At the r2SCAN+rVV10 level, the reaction O-H* + Ru(EtCp)2 → O-Ru(EtCp)* + EtCpH (Ru(EtCp)2 = bis(ethylcyclopentadienyl)ruthenium) at a full inhibitor layer of butyl(dimethylamino)dimethylsilane (bound by SiMe2(nBu)(NMe2) + H* → SiC6H15* + C2H7N; 2.1 per nm²), less one molecule per cell, on amorphous SiO2 with 4.1 OH per nm² (1.45 nm² cell) (remark: an unconfirmed saddle; one patch of a glass that a learned potential made; the slab has a lower form) shows a transition-state H–C distance (reacting atoms) of 1.14 Å, a transition-state Ru–O distance (reacting atoms) of 2.83 Å, a transition-state O–H distance (reacting atoms) of 1.81 Å, a transition-state Ru···C separation, minimum of 5 reacting pairs of 2.18 Å and a d(Ru–C)_TS, longest of 5 reacting pairs of 2.42 Å.